Calculated properties

1. tetragonal YOCl (space group P4/nmm), at T = 600 K: DFT (r2SCAN) frequency at which the normalised accumulated lattice thermal conductivity reaches 50% 106 cm^-1, frequency at which the normalised accumulated lattice thermal conductivity reaches 90% 449 cm^-1